Task: estimate the r²SCAN result for MoN2 [P63/mmc, #194] (at 10 GPa).
Answer: volume strain ε_V -2.767 %

Task: estimate the r²SCAN result for GeSi6C [R3m, #160] (at 10 GPa).
Answer: volume strain ε_V -7.956 %

Q: What does r²SCAN give for Hf3TiP4 [P3m1, #156] (at 7.5 GPa)?
A: The volume strain ε_V is -4.529 %.

Task: estimate the r²SCAN result for La2PdCuGe2 [P-6m2, #187] (at 6 GPa).
Answer: volume strain ε_V -6.093 %